First-principles data

Task: estimate the r2SCAN result for SmO in Fm-3m (pressure: 12 GPa).
Answer: density of states within about 0.2 eV of the Fermi level 1.119 states/eV per atom, mean Fermi velocity 1.426 10⁵ m/s, spin polarisation near the Fermi level 85.52 % and largest spin moment on one atom 5.389 μB

Q: What does PW91 give for γ-TiH in P4_2/mmc (+3% biaxial strain parallel to (001))?
A: The density of states within about 0.2 eV of the Fermi level is 0.644 states/eV per atom, the mean Fermi velocity is 2.442 10⁵ m/s and the mean in-plane stress, positive in tension is 4.661 GPa.

Task: estimate the rVV10 result for WPtSe4 in P2/m.
Answer: density of states within about 0.2 eV of the Fermi level 0.557 states/eV per atom

Q: What does r2SCAN give for SnTaBa2O6 in P4/mmm?
A: The density of states within about 0.2 eV of the Fermi level is 0.060 states/eV per atom.

Task: estimate the revPBE result for alpha-Fe.
Answer: density of states within about 0.2 eV of the Fermi level 0.982 states/eV per atom, mean Fermi velocity 3.848 10⁵ m/s, spin polarisation near the Fermi level 42.50 %, shear modulus (Hill average) 72.51 GPa, Young's modulus (Hill average) 190.3 GPa and elastic constant C11 245.3 GPa
In the lab, it shows a shear modulus of 81.4 GPa (polycrystal, 293 K, soft), a Young's modulus of 197 GPa (bcc) and a C11 of 242 GPa (bcc, extrapolated to 0 K).

Q: What does PBEsol give for HfTiN in Cmmm (+3% biaxial strain in the (001) plane, other dimensions held)?
A: The density of states within about 0.2 eV of the Fermi level is 0.474 states/eV per atom, the energy relative to the unstrained cell is 35.19 meV/atom and the mean in-plane stress, positive in tension is 13.15 GPa.

Task: estimate the PBEsol result for InPd2Sb in P2_1 (pressure: 4 GPa) (remark: doubtful).
Answer: density of states within about 0.2 eV of the Fermi level 0.285 states/eV per atom

Q: What does LDA give for VWS4 in P-6m2?
A: The density of states within about 0.2 eV of the Fermi level is 0.511 states/eV per atom, the spin polarisation near the Fermi level is -7.81 % and the largest spin moment on one atom is 0.155 μB.

Task: estimate the PBE result for CoPtRuMn in P4mm (same cell size and shape as MnFePtCo).
Answer: density of states within about 0.2 eV of the Fermi level 1.235 states/eV per atom, mean Fermi velocity 2.270 10⁵ m/s, spin polarisation near the Fermi level -5.24 % and largest spin moment on one atom 3.283 μB

Task: estimate the LAK result for Pb2ZrRuO6 in R3m (on the lattice of Pb2ZrSnO6).
Answer: density of states within about 0.2 eV of the Fermi level 0.337 states/eV per atom, spin polarisation near the Fermi level -100 % and largest spin moment on one atom 1.501 μB

Q: What does PBEsol give for NbTaAsP in Pmm2 (uniaxial strain ε = +1.6% along [010])?
A: The density of states within about 0.2 eV of the Fermi level is 0.151 states/eV per atom, the energy relative to the unstrained cell is 2.679 meV/atom and the uniaxial stress, positive in tension is 3.394 GPa.

Q: What does r2SCAN give for Zn2AuPd4Hf in R-3m?
A: The density of states within about 0.2 eV of the Fermi level is 0.472 states/eV per atom.